{"compound": "low-density amorphous structure of InGaZnO₄ at 5.24 grams per cubic centimetre", "system": "Ga atom (bonded to 4 O; 2.65 Å from the defect) at an O vacancy (charge +2; the missing O was bonded to 2 Ga and 1 Zn; nearest metals Zn at 1.7 Å, Ga at 2.6 Å, Ga at 2.8 Å, Ga at 3.6 Å and Ga at 3.7 Å)", "method": "r2SCAN meta-GGA", "remark": "such values missed their lab check; a learned potential made the glass; includes a lasting rearrangement of the glass", "⁷¹Ga C_Q [MHz]": 24.9, "asymmetry parameter of the nuclear quadrupole interaction": 0.32}